Simulation summary

- fcc Ir Σ5 (310)[001] symmetric tilt grain boundary with Co segregant, occupying Ir lattice sites, 4.28 solutes per nm²: PBEsol (remark: the solute's site lies off the boundary plane) magnetic moment of the Co solute 1.22 μB